Simulation summary

According to HSE06, tetragonal Lu3AgGa2 (P4/mmm) has a density of states within about 0.2 eV of the Fermi energy of 0.469 states/eV per atom.
At the LDA level, trigonal Ga2AlP2As (P-3m1) shows a density of states within about 0.2 eV of the Fermi energy of 0.432 states/eV per atom.
At the r2SCAN level, tetragonal Ba2RuRhGe2 (P-4m2) (remark: doubtful: it relaxed to a cell whose proportions differ from the given one's by over 8%) shows a density of states within about 0.2 eV of the Fermi energy of 0.820 states/eV per atom.
At the PBEsol level, rhombohedral In5NAs3Sb (R3m) (under 1 GPa pressure) shows a density of states within about 0.2 eV of the Fermi energy of 0.097 states/eV per atom.
According to r2SCAN+SOC, rhombohedral InGa3AsBi3 (R3m) has a density of states within about 0.2 eV of the Fermi energy of 0.095 states/eV per atom.
According to r2SCAN, Hf3Se4Te2 (P-3m1) has a density of states within about 0.2 eV of the Fermi energy of 0.122 states/eV per atom.
At the TPSS level, tetragonal Au3Cu (P4/mmm) shows a density of states within about 0.2 eV of the Fermi energy of 0.290 states/eV per atom and an average Fermi velocity of 11.19 10⁵ m/s.
According to SCAN, rhombohedral SrTl2Sb2 (R-3m) has a density of states within about 0.2 eV of the Fermi energy of 0.139 states/eV per atom.
According to PBEsol, tetragonal TaVIr2 (I-4m2) (cell parameters taken from TaCoIr2) has a density of states within about 0.2 eV of the Fermi energy of 0.870 states/eV per atom and an average Fermi velocity of 3.524 10⁵ m/s.
According to r2SCAN, orthorhombic Si2CGe (Pmm2) (-2.25% strain along the [010] axis, no transverse cell relaxation) has a density of states within about 0.2 eV of the Fermi energy of 0.053 states/eV per atom, a strain energy per atom of 5.861 meV per atom and a uniaxial normal stress (compression negative) of -5.526 GPa.
According to r2SCAN, tetragonal ZrIr2Zn (P4/mmm) ((110) biaxial strain, ε = +0.75%) has a density of states within about 0.2 eV of the Fermi energy of 0.221 states/eV per atom, an average Fermi velocity of 5.988 10⁵ m/s, a strain energy per atom of 2.172 meV per atom and a mean in-plane stress σ_∥ (positive = tensile) of 3.048 GPa.
According to vdW-DF-C09, tetragonal Sc2ZrAg3 (P4/mmm) has a density of states within about 0.2 eV of the Fermi energy of 1.064 states/eV per atom.
At the LDA level, TiHf2Nb3C3 (R3) (on the lattice of TiTa2Nb3C3) shows a density of states within about 0.2 eV of the Fermi energy of 0.883 states/eV per atom.
According to LDA, rhombohedral Ba2HgCu (R3m) has a density of states within about 0.2 eV of the Fermi energy of 0.863 states/eV per atom and an average Fermi velocity of 3.718 10⁵ m/s.
According to LDA, hexagonal WPd3 (P63/mmc) has a density of states within about 0.2 eV of the Fermi energy of 0.753 states/eV per atom.
At the HISS level, tetragonal NbAg2Cu (P4/mmm) (cell parameters taken from NbRu2Cu) shows a density of states within about 0.2 eV of the Fermi energy of 0.368 states/eV per atom, a spin polarisation near the Fermi level of -45.93 % and a maximum site-projected spin moment of 1.909 μ_B.
According to HISS, Mn3Cu (Pm-3m) (remark: doubtful: the run may have ended in a false, metastable or unconverged electronic or spin state) has a density of states within about 0.2 eV of the Fermi energy of 0.483 states/eV per atom, a spin polarisation near the Fermi level of -26.99 % and a maximum site-projected spin moment of 1.484 μ_B.
At the TM level, Nb5Mo (Cmmm) (-3.6% uniaxial strain along [010], other dimensions held) shows a density of states within about 0.2 eV of the Fermi energy of 1.172 states/eV per atom.
According to SOGGA, hexagonal ZrGa2 (P6/mmm) (+1.5% shear deformation between [0001] and [11-20]) has a density of states within about 0.2 eV of the Fermi energy of 0.187 states/eV per atom, a strain energy per atom of 1.130 meV per atom and a τ of 1.411 GPa.
At the LDA level, SnGe4C (P3m1) shows a density of states within about 0.2 eV of the Fermi energy of 0.176 states/eV per atom.
At the PBEsol level, cubic PtPdSi (F-43m) shows a density of states within about 0.2 eV of the Fermi energy of 0.462 states/eV per atom and an average Fermi velocity of 6.356 10⁵ m/s.
According to LDA, orthorhombic Y2PtCuAl4 (Amm2) (cell parameters taken from Sc2PtCuAl4) has a density of states within about 0.2 eV of the Fermi energy of 0.280 states/eV per atom.
At the HSE06 level, tetragonal Ru5Ni (P4/mmm) (cell parameters taken from Fe5Ni) shows a density of states within about 0.2 eV of the Fermi energy of 0.802 states/eV per atom.
At the SCAN+rVV10 level, NbBSe (R-3m) shows a density of states within about 0.2 eV of the Fermi energy of 0.203 states/eV per atom.